Computed values

crystal & space group & system & theory & remark & result \\
\hline
Sc3NiAu2 & P4/mmm & Cd_Au, on 1 of 8 sublattice sites & LDA & - & density of states within about 0.4 eV of the Fermi level 0.845 states/eV per atom \\
Cr4ZnC2P & P-6m2 & Al substituting for Zn, 1 in 4 & HSE06 & - & density of states within about 0.4 eV of the Fermi level 0.318 states/eV per atom; spin polarisation near the Fermi level -9.04 %; net spin moment of the cell 38.96 μB; largest spin moment on one atom 2.671 μB \\
Fe3Co3PdNi9 & Pm & Au_Co (next to 1 Co, 2 Fe, 7 Ni and 2 Pd), on 1 of 6 sublattice sites & r²SCAN+rVV10 & - & density of states within about 0.4 eV of the Fermi level 0.782 states/eV per atom; spin polarisation near the Fermi level -65.93 %; net spin moment of the cell 40.4 μB; largest spin moment on one atom 3.147 μB \\
Sc5CNCl7 & P1 & close pair & HSE06 & - & density of states within about 0.4 eV of the Fermi level 0.122 states/eV per atom \\
Cu2GeTe3 & Cm & - & LDA & - & density of states within about 0.4 eV of the Fermi level 0.268 states/eV per atom \\
V6WSi & Pm-3 & Hf_V, on 1 of 24 sublattice sites & PBEsol & - & density of states within about 0.4 eV of the Fermi level 0.968 states/eV per atom \\
A15 Cr3Rh & Pm-3n & Lu substituting for Rh, 25% Lu & r2SCAN & - & density of states within about 0.4 eV of the Fermi level 1.111 states/eV per atom \\
Pd3Ni3Ge2Si & P31m & - & r2SCAN & - & density of states within about 0.4 eV of the Fermi level 0.288 states/eV per atom \\
BaIr2BP & I4mm & C_B, on 1 of 5 sublattice sites & TM & - & density of states within about 0.4 eV of the Fermi level 0.274 states/eV per atom \\
Ba2PtSi & Amm2 & - & HSE12s & - & density of states within about 0.4 eV of the Fermi level 0.479 states/eV per atom \\
TaSiC2 & P-4m2 & neutral v_C (next to 2 Si and 2 Ta), periodic cell with 32 atoms & r2SCAN & - & density of states within about 0.4 eV of the Fermi level 0.308 states/eV per atom \\
Ba2MgGa4Al3 & P-4m2 & neutral Ba vacancy, 30-atom cell & r²SCAN+SOC & - & density of states within about 0.4 eV of the Fermi level 0.347 states/eV per atom \\
Mg2RhGa & P63/mmc & - & optB88-vdW & - & density of states within about 0.4 eV of the Fermi level 0.499 states/eV per atom \\
Au3F8 & P21/c & O_F (site 1 of 4), O doping level: 3.12% & optB88-vdW & - & density of states within about 0.4 eV of the Fermi level 0.274 states/eV per atom \\
BaAu3Si & C2/m & - & HSE06 & - & density of states within about 0.4 eV of the Fermi level 0.382 states/eV per atom \\
Hf6FeTe2 & P31m & P_Te, on 1 of 6 sublattice sites & PBEsol & - & density of states within about 0.4 eV of the Fermi level 0.693 states/eV per atom \\
C15 NbCr2 & - & Sb_Nb, on 1 of 8 sublattice sites & r²SCAN+rVV10 & - & density of states within about 0.4 eV of the Fermi level 0.907 states/eV per atom \\
MgLaNi2As2 & C2/m & Pb_Mg, on 1 of 4 sublattice sites & optPBE-vdW & - & density of states within about 0.4 eV of the Fermi level 0.547 states/eV per atom \\
Sc6Ru5 & Immm & - & PBEsol & - & density of states within about 0.4 eV of the Fermi level 0.726 states/eV per atom; shear modulus (Hill average) 38.74 GPa; Young's modulus (Hill average) 105.5 GPa; highest zone-centre vibration of the computed cell 286.6 cm⁻¹; Poisson's ratio (Hill average) 0.362; longitudinal speed of sound in a polycrystal 5.131 km/s \\
ordered Ta0.5Nb0.5Mo2P3 & P-6m2 & As_P (next to 3 Mo and 3 Ta), on 1 of 18 sublattice sites & optB88-vdW & - & density of states within about 0.4 eV of the Fermi level 0.455 states/eV per atom \\
CaMn4Ge6 & I-42m & - & PBEsol & - & density of states within about 0.4 eV of the Fermi level 0.681 states/eV per atom; spin polarisation near the Fermi level -39.98 %; shear modulus (Hill average) 59.50 GPa; Young's modulus (Hill average) 154.1 GPa; elastic constant C11 218.6 GPa; elastic constant C12 57.55 GPa \\
Ti6HfCN6 & R3m & O_N (site 6 of 6), O doping level: 16.7% & HSE03 & - & density of states within about 0.4 eV of the Fermi level 0.348 states/eV per atom \\
A15 Mo3Al & Pm-3n & Pd_Al, on 1 of 8 sublattice sites & HISS & - & density of states within about 0.4 eV of the Fermi level 0.334 states/eV per atom \\
TiNb2As & P1 & neutral v_Ti, periodic cell with 32 atoms & PBEsol & doubtful: it relaxed to a cell whose proportions differ from the given one's by over 8% & density of states within about 0.4 eV of the Fermi level 0.846 states/eV per atom \\